Computed values

With r2SCAN+rVV10, we obtain for La2TeI2 [R-3m] a volume of 38.6 Å³/atom.